First-principles data

yttrium scandium sulfide (YScS2) (P4/mmm) by PET-OMAD-S (machine-learned potential) -> transverse speed of sound in a polycrystal 3.263 km/s, elastic Debye temperature 407.5 K
ordered GaTe0.5Se0.5 (R3m), (0001) in-plane biaxial strain of +3% by SevenNet-l3i5+D3(BJ) (machine-learned potential) -> volume 28.6 Å³/atom
YZnGa3 (I4mm) by HSE -> density of states within about 0.2 eV of the Fermi level 0.169 states/eV per atom
InBPSb (Pmm2) by PET-OMat-S (machine-learned potential) -> energy of formation 0.05 eV/atom
InAl4AsSb4 (R3m), -0.75% strain applied along the [11-20] axis by CHGNet 0.3.0 (machine-learned potential) (remark: without LO-TO splitting) -> top optical phonon 259 cm-1
BaY (P-6m2) by GGA-PBEsol -> density of states within about 0.2 eV of the Fermi level 1.686 states/eV per atom, mean Fermi velocity 2.278 10⁵ m/s, Drude plasma energy (mean over directions) 3.059 eV, Drude plasma energy (in the basal plane) 3.262 eV, Drude plasma energy (along c) 2.605 eV, resistivity times mean free path, ρλ (mean over directions) 15.19 10⁻¹⁶ Ω m²
barium strontium oxide (Ba2SrO3) (Immm) by GGA-PBEsol -> mean electron mass 0.50 m_e
zirconium vanadium nitride (Zr2VN3) (Amm2) by SevenNet-0 (machine-learned potential) (remark: without LO-TO splitting) -> top optical phonon 522 cm-1
PdCu3 (P63/mmc) by HSE (remark: doubtful: it includes the strain energy of another functional's geometry) -> energy of formation -0.15 eV/atom
CdZn3Se3Te (P3m1), -0.75% strain applied along the [11-20] axis by r²SCAN -> energy relative to the unstrained cell 0.286 meV/atom, uniaxial stress, positive in tension -0.479 GPa
K6Au2SeS3 (R3) by WC -> mean electron mass 0.47 m_e
Li3TaO4 (C2/m), +2% biaxial strain in the (001) plane by r²SCAN (remark: doubtful: two programs disagree under PBEsol) -> static permittivity 84.8